1. La$_3$AgSiS$_7$ (space group P6$_3$): r2SCAN, of the electrons alone, at long wavelengths refractive index n 2.550, double refraction 0.012